Computed values

Task: estimate the r²SCAN result for a (110) slab of HfTaNbC3 (I4mm) (4.5 Å thick).
Answer: surface energy 1.85 J/m2

Q: What does GGA-PBEsol give for In substituting for Ga (site 1 of 4) in Ga6AsSb5 (Pmm2) (1 in 12)?
A: The substitution energy is 0.21 eV.

Q: What does GGA-PBE give for a (010) slab of InSn (C2/m) (8.5 Å thick) (remark: doubtful: the average over energy may be far from the value at the Fermi level itself, and can even change the other way)?
A: The density of states within about 0.2 eV of the Fermi level is 0.493 states/eV per atom.

Q: What does PET-MAD-S 1.6+D3(BJ) (machine-learned potential) give for a 2D slab of WSSe (C2/m) (2 monolayers)?
A: The cleavage energy is 0.48 J/m2.

Q: What does r²SCAN give for Hg substituting for Li (site 2 of 2) in Li2TaNbO6 (R3) (1 in 8) (remark: doubtful: it includes the strain energy of another functional's geometry)?
A: The substitution energy is 6.15 eV.

Task: estimate the DFT-LDA result for YScIn2AlN5 (Imm2) (remark: doubtful).
Answer: hole mass (harmonic mean over directions) 0.496 m_e

Task: estimate the r²SCAN result for a Ga_Si center (next to 4 C) in Si2CGe (P3m1) (6.25% Ga-doped) (remark: doubtful).
Answer: density of states within about 0.4 eV of the Fermi level 0.081 states/eV per atom

Q: What does GGA-PBE give for a neutral N vacancy (site 4 of 4) in Sc5InN6 (P2/m) (24-atom cell, from the pure elements)?
A: The defect formation energy is 3.64 eV.